| compound | space group | system | method | result |
|---|---|---|---|---|
| Ca2AlMoO6 | P2_1/c | - | r2SCAN+U | rms displacement of Mo along the a axis at 298 K 0.052 angstrom; rms vibrational amplitude of Mo in the b direction at 298 K 0.052 angstrom; root mean square atomic displacement (Mo, ∥ c, 298 K) 0.052 angstrom; rms displacement of O along the a axis at 298 K 0.076 angstrom; rms vibrational amplitude of O in the b direction at 298 K 0.076 angstrom; root mean square atomic displacement (O, ∥ c, 298 K) 0.078 angstrom |
| Te3Se4 | C2/m | - | HSE06+SOC | Seebeck coefficient along the most conductive principal axis at 300 K without doping 0 uV/K; Seebeck coefficient along the most conductive principal axis at 600 K without doping 1 uV/K; Seebeck coefficient along the most conductive principal axis at 900 K without doping 3 uV/K; S (undoped, second-best conducting axis, 300 K) 5 uV/K; S (undoped, second-best conducting axis, 600 K) 13 uV/K; S (undoped, second-best conducting axis, 900 K) 24 uV/K |
| La2Pd2O5 | P4_2/m | for T = 600 K | DFT (r2SCAN) | grain-interior phonon thermal conductivity parallel to a at 100 nm grain size 2.6 W/m-K; grain-interior phonon thermal conductivity parallel to b at 100 nm grain size 2.6 W/m-K; phonon thermal conductivity in the c direction inside one 100 nm grain 3.9 W/m-K |
| BaGa2As2O7 | R32 | - | DFT (r2SCAN) | powder d_eff 1.54 pm/V; largest second-harmonic generation d coefficient for all-parallel polarisations 2.24 pm/V; Miller coefficient 0.181 pm/V |